orthorhombic PtSi / AM05 / calculated band gap 0.00 eV; vs experimental value: band gap 0 eV (B31, a metal, no gap)
B2NP in P3m1, (11-20) surface, 5.8 Å film / HSE06@PBE / calculated band gap 1.64 eV
iridarsenite (As2Ir) / DFT-PBEsol / calculated band gap 0.88 eV; vs experimental value: optical gap 1.0 eV (300 K, direct, approximate)
rhombohedral ordered AlP0.5Sb0.375As0.125 in R3m / PW91 / calculated band gap 0.59 eV